Calculated properties

Compound & Space group & System & Functional & Remark & Result & measured \\
\hline
rock-salt SnSe & Fm-3m & +1% biaxial strain in the (001) plane & PET-OMat-S (machine-learned potential) & - & E(ε) − E(0) 2.100 meV/atom; direction-averaged in-plane stress σip (positive for tension) 1.181 GPa & - \\
6H-CdI2 & P-3m1, no. 164 & (0001) plane strained biaxially by +3%, remaining dimensions unchanged & HSE06@PBE & - & calculated energy gap 3.06 eV & unstrained CdI2 (phase not stated): band gap = 3.5 eV \\
Pb2ZrTiO6 & P4/mmm & - & WC & doubtful: it includes the strain energy of another functional's geometry & formation energy per atom -2.58 eV/atom & - \\
Cs3CuS & P63/mmc & - & r2SCAN meta-GGA & - & formation energy per atom -0.40 eV/atom & - \\
BInN2 & P-6m2, no. 187 & - & SevenNet-0 (machine-learned potential) & doubtful: it includes the strain energy of another functional's geometry & formation energy per atom 0.94 eV/atom & - \\
Al5CuNiPt2 & P3m1, no. 156 & uniaxial strain ∥ [0001]: +0.75% & GGA-PBEsol & - & N(E) within ~0.2 eV of EF 0.487 states/eV per atom; uniaxial stress σ (positive in tension) 0.536 GPa & - \\
S2Ti & P-3m1, no. 164 & uniaxial strain ∥ [11-20]: +0.75% & PBE+D3(BJ) & - & mean magnitude of the group velocity on the Fermi surface 3.291 10⁵ m/s; E(ε) − E(0) 0.335 meV/atom; uniaxial stress σ (positive in tension) 1.022 GPa & - \\
Co4Mn3Ge6 & Cmm2 & - & GGA-PBE & - & cell length a 5.079 angstrom; unit cell dimension b 8.717 angstrom; unit-cell edge length c 7.849 angstrom & - \\